{"formula": "bare Mo(110) substrate", "case": "ordered monolayer of the alkyne C14H26 (R-C≡CH → RCC* + ½ H2, R = dodecyl), 4.77 molecules per nm², 1 per cell", "xc": "optB88-vdW on rev-vdW-DF2 geometries", "remark": "not checked against measurements", "reaction energy per molecule relative to the uncoated surface and gas-phase molecules (negative = favorable) [eV]": -4.53}
{"formula": "aminated monoclinic HfO2(001), with 3.8 bridging NH2 and 3.8 bridging OH per nm²", "case": "butanethiol adsorbed, 1.06 nm² cell", "xc": "r²SCAN+rVV10", "remark": "the slab has a lower form", "nearest-neighbor distance from the molecule's S to surface Hf [Å]": 2.99, "nearest-neighbor distance from the molecule's S to surface H [Å]": 2.44, "net Bader charge of the adsorbed molecule [e]": 0.04}
{"formula": "NaCl-type Al₀.₈₃Sc₀.₁₇N with In substituting 12.5% of the cations", "case": "stress-free, one quasi-random Al34Sc8In6N48 cell", "xc": "r²SCAN+rVV10", "remark": "not checked against measurements", "lattice parameter a [Å]": 4.216}
{"formula": "cubic Ni₂LiSi", "sg": "Fm-3m, No. 225", "case": "averaged over orientations, single crystal with fully diffuse surfaces", "xc": "r²SCAN + a Boltzmann size-effect model", "remark": "not checked against measurements; its bulk resistivity comes from a calculation that missed its lab check", "resistivity at 295 K for a film thickness of 5 nm [μΩ-cm]": 13.0, "resistivity at 295 K for a film thickness of 10 nm [μΩ-cm]": 9.89, "resistivity at 295 K for a film thickness of 20 nm [μΩ-cm]": 8.12, "resistivity at 295 K for a film thickness of 50 nm [μΩ-cm]": 6.99}
{"formula": "H at an interstitial site in a-InGaZnO₄", "case": "168-atom sample no. 1", "xc": "DD-PBE0", "remark": "a learned potential made the glass; not checked against measurements", "energy below the CB edge at which the formation energies of the most stable +1 site and the most stable -1 site cross (hydride only for charge -1) [eV]": -0.41, "(+1/-1) charge transition level below the conduction band minimum, between the most stable site of each charge state [eV]": -0.10}
{"formula": "the reaction cyclo[CCCH2CHCCHCH2CH]* → cyclo[CCCH2CHCCCH2CH]* + H* on Ir(111)", "xc": "rev-vdW-DF2", "remark": "not checked against measurements", "reaction energy E_rxn, non-interacting separate adsorbates [eV]": -0.10}
{"formula": "aqueous equilibrium [La(H2O)9]³⁺ ⇌ [La(OH)(H2O)7]²⁺ + H2O + H⁺", "xc": "ωB97M-V/SMD//B3LYP-D4 with no outer waters and a literature proton hydration energy", "remark": "this method missed its lab check; the method's mean absolute error on like measurements is 4.1 log units", "pKa value at 25 °C": 10.0, "standard reaction Gibbs energy at 25 °C [kJ mol⁻¹]": 57.1}
{"formula": "sinoite (disilicon dinitride oxide)", "case": "F_O center, charge -1", "xc": "r2SCAN meta-GGA", "Q_Si (Bader, single atom at r = 1.3 Å from the defect centre) [e]": 2.54, "Q_Si (Bader, single atom at r = 1.8 Å from the defect centre) [e]": 2.16, "Q_N (Bader, single atom at r = 2.4 Å from the defect centre) [e]": -2.28, "Q_N (Bader, single atom at r = 2.5 Å from the defect centre) [e]": -2.29, "Q_N (Bader, single atom at r = 2.6 Å from the defect centre) [e]": -2.29, "Q_N (Bader, single atom at r = 2.8 Å from the defect centre) [e]": -2.29}
{"formula": "free pair of neutral titanium and bromine atoms", "case": "lowest electronic state found, relative to the separate atoms", "xc": "scalar-relativistic ωB97M-V", "remark": "not checked against measurements", "interaction energy at a separation of 0.6 Å [eV]": 746.2, "interaction energy at a separation of 0.7 Å [eV]": 459.5, "interaction energy at a separation of 0.8 Å [eV]": 293.7, "interaction energy at a separation of 0.9 Å [eV]": 188.7, "interaction energy at a separation of 1 Å [eV]": 121.4, "interaction energy at a separation of 1.1 Å [eV]": 79.15}
{"formula": "WSi2", "sg": "I4/mmm", "case": "In on W's site", "xc": "r2SCAN meta-GGA", "In Bader charge [e]": 0.57, "μ(In) [Bohr magnetons]": 0.0, "defect relaxation volume [Å^3]": 10.8, "nearest In–Si separation [Å]": 2.71, "nearest In–W separation [Å]": 3.20}
{"formula": "H₃PO₄-aided reaction of Si(NH₂)(OH)₂-N(SiH₃)₂ (SiN cluster model) with liquid water to break the Si-N bond", "case": "3 further explicit waters, etchant at 1 mol/L, associative path", "xc": "r²SCAN-D4/SMD//B3LYP-D4", "remark": "this method missed its lab check; in ωB97M-V/SMD it lies below a neighboring minimum, so is no barrier from that side", "ΔG(separated reactants → TS2) at 25 °C (H transfer) [kJ mol⁻¹]": -6.0}
{"formula": "SiH₄* → SiH₃* + H* on the Si-terminated (10-11) surface of hexagonal MoSi₂", "xc": "r²SCAN+rVV10//rev-vdW-DF2", "remark": "not checked against measurements", "reaction energy E_rxn, non-interacting separate adsorbates [eV]": -1.26}
{"formula": "cubic titanium(III) nitride", "sg": "Fm-3m, No. 225", "case": "interstitial hydrogen diffusion, at the highest saddle for diffusion in three dimensions, H next to 1 N", "xc": "r2SCAN meta-GGA", "remark": "rough, from a coarse k-mesh", "defect relaxation volume [Å^3]": 3.5}
{"formula": "Si₂₇C₁₈O₄₅H₅₄ supercell representing low-k OSG (SiCOH) with 2 terminal methyls per 3 Si", "case": "reaction Si-CH3 + H2O → Si-OH + CH4 of one molecule with one Si-CH3 bond, at one 1.84 Å bond picked as typical, with the attacked Si bonded to 3 O and 1 C, and the leaving C to 3 H and 1 Si at angles of 109°, 110° and 113° to the bond, in the product", "xc": "r²SCAN+rVV10", "remark": "the glass is a bond-switching model", "Bader atomic charge Q of the attacked silicon centre [e]": 3.26, "Bader charge of the molecule-derived O [e]": -1.44}
{"formula": "Si(111) terminated with one H per outermost Si atom", "case": "etch step (*Si)SiBr3 + Br(g) → *Si• + SiBr4(g) (Br• breaking the last Si-Si back bond), 1.15 nm² cell", "xc": "HSE06-D3(BJ)//r²SCAN+rVV10", "remark": "this method missed its lab check on barriers; a barrierless path may exist; its electronic state is in doubt; semilocal DFT tends to lower or remove radicals' barriers; without the halogen atom's spin-orbit coupling", "transition-state energy relative to the separated reactants [eV]": 0.30}
{"formula": "2H-aluminium nitride", "case": "K_Al center, in its lowest form at each charge", "xc": "r2SCAN meta-GGA", "remark": "not checked against measurements", "min eig(P_ij), elastic dipole tensor, q = -1, E_F − E_VBM = 0 (positive for expansion) [eV]": 12.3, "elastic dipole P_mid (intermediate eigenvalue, positive for outward expansion of the crystal), charge -1, E_F = VBM [eV]": 25.0, "elastic dipole tensor, max. principal value (q = -1, E_F at VBM, > 0 for expansion) [eV]": 26.9}
{"formula": "amorphous SiO2 with 4.1 OH per nm²", "case": "reaction OH* + ethanedithiol → C2H5S2* + H2O (ethanedithiol = 1,2-ethanedithiol), 1.45 nm² cell", "xc": "optB88-vdW//r²SCAN+rVV10", "remark": "not checked against measurements; one patch of a glass that a learned potential made; the slab has a lower form", "adsorbed-product state energy with respect to the isolated reactants [eV]": -0.34, "ΔE_rxn (separated reactants → separated products) [eV]": 0.34, "overall reaction energy, separated reactants to separated products (annealed surface) [eV]": 0.15, "energy cost of desorbing the volatile by-product [eV]": 0.68}
{"formula": "zinc blende AlN with Mg on 25% of the cation sites and Ti on 25% of the cation sites", "case": "stress-free, one quasi-random Al24Mg12Ti12N48 cell", "xc": "GGA-PBEsol", "remark": "not checked against measurements", "ΔE relative to wurtzite [meV per formula unit]": 79.4}
{"formula": "gaseous ReBr3⁻", "case": "sextet, anion of: rhenium tribromide", "xc": "ωB97X-D3(BJ)", "distance from central Re to ligand Br [Å]": 2.521, "smallest angle between two Re–Br bonds at the same Re atom [deg]": 117, "∠(Br–Re–Br)_max [deg]": 122}
{"formula": "RuF₃ adsorbed on the Al-terminated RuAl(100) surface pre-covered by 7.4 C nm⁻²", "case": "1.07 nm² cell", "xc": "r²SCAN+rVV10//rev-vdW-DF2", "remark": "the same calculation in rev-vdW-DF2 missed its lab check on clean surfaces; the surface itself rearranges; the layer rearranges into a lower form than its reference; the layer has a lower arrangement that the search missed; the search may have missed a lower arrangement of the layer", "binding energy to the surface (negative if bound) [eV]": -6.73}
{"formula": "Al(111) with one Al atom 2.4 Å below the surface replaced by I", "case": "I relaxes off the site", "xc": "rev-vdW-DF2", "remark": "in this small cell a structure with slid planes lies lower", "I height above the topmost atoms of the clean surface [Å]": -1.37, "shift of I from its lattice site [Å]": 1.02, "nearest-neighbor I–Al distance [Å]": 2.87, "net Bader charge of I [e]": -0.94, "maximum host-atom displacement Δr_max [Å]": 0.92}
{"formula": "an isolated pair of neutral Mo and I atoms", "case": "lowest electronic state found, relative to the separate atoms", "xc": "scalar-relativistic LDA", "remark": "not checked against measurements", "interaction energy at a separation of 2.4 Å [eV]": -3.331}
{"formula": "vacancy-compensated Sc-doped Pca2₁ Hf₀.₅Zr₀.₅O₂, Sc on 6.25% of cation sites and vacancies on 1.56% of O sites", "case": "(001) film at +1% biaxial strain, one quasi-random Hf15Zr15Sc2O63 cell, uniform polarization reversal with oxygen crossing the cation planes, through Pbcm", "xc": "HSE06 on r²SCAN+rVV10 geometries", "remark": "not checked against measurements", "energy barrier to polarisation reversal, ΔE_b [meV per formula unit]": 183.7}
{"formula": "an extra La atom in amorphous TiO2", "case": "charge +3, mean over cells", "xc": "PBEsol on r²SCAN geometries", "remark": "not checked against measurements; a learned potential made the glass; a lower path may be missing", "activation barrier for moving 10 Å from the ground-state site [eV]": 4.13}